Formula  Space group  System  Theory  Remark  ω_max(Γ) [cm⁻¹]
Mg6Au2Pd  P-3m1, no. 164  -  DFT-PBEsol  without LO-TO splitting  298
SiGe4C  P3m1, no. 156  under 1.5 GPa  PET-OMat-S (machine-learned potential)  without LO-TO splitting  618
In4GaP3Sb2  R3m, no. 160  (11-20) in-plane biaxial strain of +1.6%  DFT-PBEsol  without LO-TO splitting  303
Li3Ga  Fm-3m, no. 225  -  DFT-PBEsol  without LO-TO splitting  389